Computed values

Crystal & System & Theory & Remark & Result \\
\hline
free-standing (110) slab of tetragonal (P42/nmc) HfO$_{2}$ with 4 cation layers & indexed on a 3.6 × 3.6 × 5.2 Å cell, with 2 H2O taken up on each face per 26 Å² cell & r2SCAN+rVV10 & not checked against measurements; sensitive to the arrangement of H; the k-mesh can miss a band edge & electron affinity (from the bulk band edge, mean of both faces) 0.66 eV \\
freestanding (100)-oriented antipolar Pbca ZrO$_{2}$ thin film with a thickness of 6 cation layers & indexed on a 10.1 × 5.3 × 5.1 Å cell, with 2 × (O replaced by 2 F) on each face per 27 Å² cell & r2SCAN+rVV10 & not checked against measurements; the k-mesh can miss a band edge & electron affinity (from the bulk band edge, mean of both faces) 3.73 eV \\
free-standing slab model of the anatase (I41/amd) TiO$_{2}$ (112) surface containing 10 cation layers & bare & r2SCAN+rVV10 & not checked against measurements; the k-mesh can miss a band edge & electron affinity (from the bulk band edge, mean of both faces) 5.63 eV \\
a free-standing (110) film of 8 cation layers cut from polar orthorhombic (Pca21) Hf0.5Zr0.5O2 & polar axis c, Hf and Zr in alternate planes, with 1 × (O replaced by NH) on each face per 37 Å² cell & HSE06 on r2SCAN+rVV10 geometries & not checked against measurements; sensitive to the arrangement of H; the k-mesh can miss a band edge & electron affinity (from the bulk band edge, mean of both faces) 0.98 eV \\
free-standing (0001) film of 4 cation layers cut from layered hexagonal (P63/mmc) GaN & indexed on a 3.3 × 3.3 × 4.7 Å cell, bare & HSE06 on r2SCAN+rVV10 geometries & not checked against measurements; the k-mesh can miss a band edge & electron affinity (from the bulk band edge, face with the higher vacuum level) 2.65 eV; electron affinity (from the bulk band edge, face with the lower vacuum level) 2.62 eV \\